Simulation summary

Formula  Space group  Case  Theory  Remark  3D migration energy barrier E_m without zero-point correction [eV]  Activation energy for three-dimensional migration including r2SCAN zero-point energy [eV]
titanium monosilicide  Pnma  diffusion of interstitial hydrogen  PBEsol on rescaled r²SCAN geometries  not checked against measurements  0.87  0.89